crystal  space group  theory  bulk modulus B [GPa]
Cu₂NiSiO₄  #10  r2SCAN+U  186
Li2Cd3GeTe3Se2S  P1  r2SCAN+rVV10  34
Ti5B4C3  P-3m1  DFT (r2SCAN)  256
POBr  #19  r2SCAN+rVV10  13
Cs2MgSnTe4  I-42m  r2SCAN+rVV10  19
CuAuWTe₄  #23  DFT (r2SCAN)  19
Ba₂SrO₃  #71  DFT (r2SCAN)  80
FeTi2NbO8  C2/m  r2SCAN+U  221
InAlS2  Cc  r2SCAN+rVV10  25
Li₄B₃C₅  #194  DFT (r2SCAN)  172
Ni₂RhIr₂  #63  r2SCAN+rVV10  312
MgAl₂Se₄  #121  r2SCAN+rVV10  43